Simulation summary

r2SCAN run on orthorhombic Mn-Ir compound Mn₃Ir (Pmmn), 193Ir nuclear gamma resonance (NGR) spectrum finished: isomer shift against Ir metal (Ir) = 1.04 mm/s
r2SCAN run on tetragonal Hf-Ta-Ir compound Hf₂TaIr (P4/mmm), 193Ir nuclear gamma resonance (NGR) spectrum finished: isomer shift against Ir metal (Ir) = 1.29 mm/s
r2SCAN run on tetragonal Ir-Pd-Ga compound Ir₂PdGa₃ (P4/mmm), 193Ir nuclear gamma resonance (NGR) spectrum finished: isomer shift against Ir metal (Ir) = -0.91 mm/s
r2SCAN run on BiMnIrO6 (P42nm), 193Ir Mössbauer spectrum finished: isomer shift against Ir metal (Ir) = -0.42 mm/s
r2SCAN run on Nd3Ir4Sn13 (Pm-3n), 193Ir Mössbauer spectrum finished: isomer shift against Ir metal (Ir) = -0.60 mm/s
r2SCAN run on tetragonal Sc-Ir-Zn compound Sc₂IrZn (P4/mmm), 193Ir nuclear gamma resonance (NGR) spectrum finished: isomer shift against Ir metal (Ir) = 1.33 mm/s
r2SCAN run on tetragonal La-Ir-Pd-Ga compound LaIrPdGa₂ (P4/nmm), 193Ir nuclear gamma resonance (NGR) spectrum finished: isomer shift against Ir metal (Ir) = 0.91 mm/s
r2SCAN run on Fe5Ni2Ir (I4/mmm), 193Ir Mössbauer spectrum finished: isomer shift against Ir metal (Ir) = 1.09 mm/s
r2SCAN run on Sr2IrCuN (P4/mmm), 193Ir Mössbauer spectrum finished: isomer shift against Ir metal (Ir) = 1.59 mm/s
r2SCAN run on Nb2Co3Ir3 (P-6m2), 193Ir Mössbauer spectrum finished: isomer shift against Ir metal (Ir) = 1.21 mm/s
r2SCAN run on orthorhombic Sc-Ir-Pt-Ga compound ScIrPtGa (Pmmm), 193Ir nuclear gamma resonance (NGR) spectrum finished: isomer shift against Ir metal (Ir) = -0.01 mm/s
r2SCAN run on cubic Ir-Zn compound IrZn₆ (Fm-3m), 193Ir nuclear gamma resonance (NGR) spectrum finished: isomer shift against Ir metal (Ir) = -1.15 mm/s, quadrupole splitting (Ir) = 0.00 mm/s
r2SCAN run on tetragonal barium iridium germanide Ba₃Ir₄Ge₁₆ (I4/mmm), 193Ir nuclear gamma resonance (NGR) spectrum finished: isomer shift against Ir metal (Ir) = 0.12 mm/s
r2SCAN run on tetragonal Sc-Hf-Ir-Ga compound ScHfIrGa (P4mm), 193Ir nuclear gamma resonance (NGR) spectrum finished: isomer shift against Ir metal (Ir) = 1.29 mm/s
r2SCAN run on trigonal calcium zirconium iridium oxide CaZrIrO₆ (P-31c), 193Ir nuclear gamma resonance (NGR) spectrum finished: isomer shift against Ir metal (Ir) = 0.79 mm/s
r2SCAN run on monoclinic Ac-Rh-Ir compound Ac₄RhIr₂ (C2/m), 193Ir nuclear gamma resonance (NGR) spectrum finished: isomer shift against Ir metal (Ir) = 2.82 mm/s
r2SCAN run on Co2Ir (Pnma), 193Ir Mössbauer spectrum finished: isomer shift against Ir metal (Ir) = 0.56 mm/s
r2SCAN run on orthorhombic Mo-Ni-Ir compound MoNiIr (Imm2), 193Ir nuclear gamma resonance (NGR) spectrum finished: isomer shift against Ir metal (Ir) = 1.12 mm/s
r2SCAN run on NbNiIr (P63/mmc), 193Ir Mössbauer spectrum finished: isomer shift against Ir metal (Ir) = 1.03 mm/s
r2SCAN run on orthorhombic Sr-Ir-Pd-In compound Sr₂IrPdIn₄ (Amm2), 193Ir nuclear gamma resonance (NGR) spectrum finished: isomer shift against Ir metal (Ir) = 0.01 mm/s
r2SCAN run on orthorhombic yttrium scandium iridium germanide Y₃Sc₃IrGe₂ (Amm2), 193Ir nuclear gamma resonance (NGR) spectrum finished: isomer shift against Ir metal (Ir) = 2.29 mm/s
r2SCAN run on tetragonal Rh-Ir-Cu compound Rh₃Ir₂Cu (P4/mmm), 193Ir nuclear gamma resonance (NGR) spectrum finished: isomer shift against Ir metal (Ir) = 0.56 mm/s
r2SCAN run on orthorhombic Sr-Ir-Ga-Al compound SrIrGaAl₃ (Pmma), 193Ir nuclear gamma resonance (NGR) spectrum finished: isomer shift against Ir metal (Ir) = 0.77 mm/s
r2SCAN run on Mg2IrAg (P4/mmm), 193Ir Mössbauer spectrum finished: isomer shift against Ir metal (Ir) = -0.28 mm/s
r2SCAN run on hexagonal calcium iridium oxide Ca₂IrO₄ (P-62m), 193Ir nuclear gamma resonance (NGR) spectrum finished: isomer shift against Ir metal (Ir) = -0.78 mm/s
r2SCAN run on trigonal Zr-Ir-Zn compound Zr₂IrZn₆ (P-3m1), 193Ir nuclear gamma resonance (NGR) spectrum finished: isomer shift against Ir metal (Ir) = 0.11 mm/s
r2SCAN run on tetragonal Sc-Ir-Cu compound Sc₃Ir₂Cu (P4/mmm), 193Ir nuclear gamma resonance (NGR) spectrum finished: isomer shift against Ir metal (Ir) = 1.33 mm/s
r2SCAN run on orthorhombic Ca-Ir-Zn compound CaIrZn₃ (Cmcm), 193Ir nuclear gamma resonance (NGR) spectrum finished: isomer shift against Ir metal (Ir) = 0.00 mm/s
r2SCAN run on hexagonal Ba₃LuRuIrO₉ (P6₃mc), 193Ir nuclear gamma resonance (NGR) spectrum finished: isomer shift against Ir metal (Ir) = -0.65 mm/s
r2SCAN run on CaLaIr2Al (Imm2), 193Ir Mössbauer spectrum finished: isomer shift against Ir metal (Ir) = 1.36 mm/s
r2SCAN run on monoclinic cobalt iridium telluride CoIr₂Te₆ (C2/m), 193Ir nuclear gamma resonance (NGR) spectrum finished: isomer shift against Ir metal (Ir) = -0.60 mm/s
r2SCAN run on triclinic La-Ir-Pd compound La₃IrPd (P-1), 193Ir nuclear gamma resonance (NGR) spectrum finished: isomer shift against Ir metal (Ir) = 2.98 mm/s